DFT-LDA run on IrLiS2 (P-3m1) (remark: doubtful) finished: average ε∞ = 12.74, directionally averaged long-wavelength refractive index = 3.569
DFT (PBEsol) run on CuAu-ordered GaInP2 (P-4m2), (001) in-plane biaxial strain of -1.2% (remark: doubtful) finished: average ε∞ = 11.23, directionally averaged long-wavelength refractive index = 3.351
DFT (PBEsol) run on BeCdHgS3 (Cm) (remark: doubtful) finished: average ε∞ = 7.140, directionally averaged long-wavelength refractive index = 2.672
DFT (PBEsol) run on F6GePd (R-3m) finished: average ε∞ = 3.139, directionally averaged long-wavelength refractive index = 1.772
DFT (PBEsol) run on SrGe2Te3 (P-3m1) (remark: doubtful) finished: average ε∞ = 20.40, directionally averaged long-wavelength refractive index = 4.516
DFT (PBEsol) run on BaMoS4 (I4_1/a) (remark: doubtful) finished: average ε∞ = 7.064, directionally averaged long-wavelength refractive index = 2.658
AK13 run on HgPb2S2Te (I-4m2) finished: average ε∞ = 6.912, directionally averaged long-wavelength refractive index = 2.629
DFT (PBEsol) run on Ba2O6PdZr (Fm-3m) (remark: doubtful) finished: average ε∞ = 7.037, directionally averaged long-wavelength refractive index = 2.653